DFT-PBE predicts that Zn2SSe [P3m1] (+1% biaxial strain in the (0001) plane) has a static dielectric constant ε0 of 10.2. DFT-PBE predicts that NaYbS2 [R-3m, No. 166] (on the lattice of NaYbSe2) has a static dielectric constant ε0 of 20.8. DFT-PBE gives CaS [Fm-3m, No. 225] (on the lattice of CaSe) a static dielectric constant ε0 of 17.9. Experimentally, unstrained CaS (Fm-3m) has a static permittivity of 9.3. DFT-r2SCAN predicts that ordered Mg0.5Zn0.5O [P-4m2, No. 115] (+1.5% biaxial strain in the (001) plane) has a static dielectric constant ε0 of 7.1. DFT-PBE predicts that Mg2ZnO3 [Immm] (-1% biaxial strain in the (010) plane) has a static dielectric constant ε0 of 14.6. DFT-PBE gives rock-salt BaTe (-2.4% uniaxial strain along [001]) a static dielectric constant ε0 of 13.0. DFT-PBEsol predicts that HfSn2SiO8 [Cmmm, No. 65] (+3% biaxial strain in the (001) plane) has a static dielectric constant ε0 of 20.6. DFT-PBE gives double perovskite Ba2CaTeO6 (at 3 GPa) a static dielectric constant ε0 of 19.6. r²SCAN+D4 predicts that B1 AgCl (+3% uniaxial strain along [001]) has a static dielectric constant ε0 of 11.6. Experimentally, unstrained AgCl (Fm-3m) has a static permittivity of 11.14 (290 K). DFT-PBEsol gives ScInGaN3 [Imm2, No. 44] (-2.4% biaxial strain in the (001) plane) a static dielectric constant ε0 of 12.3. DFT-PBE predicts that BaCu2O2 [I41/amd, No. 141] has a static dielectric constant ε0 of 16.7. DFT-PBEsol predicts that ordered Hf0.5Zr0.5O2 [P21/m, No. 11] (on the lattice of HfTiO4) has a static dielectric constant ε0 of 7.2. As measured, Hf0.5Zr0.5O2 (alloy, mixed orthorhombic/tetragonal) has a static permittivity of 36 (298 K, 10 nm ALD film, oxygen-rich (10 s ozone dose), 1 kHz, zero bias, small-signal capacitance). DFT-r2SCAN gives ordered Sn0.25Si0.5Ge0.25O2 [P1, No. 1] a static dielectric constant ε0 of 5.0. DFT-PBEsol gives Sr2SnTiO6 [I4/m] a static dielectric constant ε0 of 30.8. DFT-PBEsol predicts that YPaO4 [I41/amd, No. 141] (+3% biaxial strain in the (001) plane) has a static dielectric constant ε0 of 27.0. DFT-PBEsol predicts that LuSi2NbO8 [I-4m2, No. 119] has a static dielectric constant ε0 of 13.7.